Computed values

Q: What does PBEsol give for La replacing Ti in the TiN(001) / a-HfO₂ / TiN(001) stack (0.7 Å from the outermost electrode layer at interface 1, site with 5 N + 1 O nearest neighbours, areal density 8.6×10¹³ cm⁻²) (remark: one site in one model; only its sign was checked against measurements)?
A: The electron injection barrier shift (positive = EWF increase) is -0.05 eV.

Task: estimate the LAK result for interstitial F in an amorphous HfO₂/amorphous SiO₂ stack between TiN(001) electrodes with 1.7 extra O per nm² (2.0 Å from the electrode's outer plane at interface 2 (with the amorphous SiO2), 8.6×10¹³ per cm²) (remark: one site in one model; only its sign was checked against measurements).
Answer: electron injection barrier shift (positive = EWF increase) 0.12 eV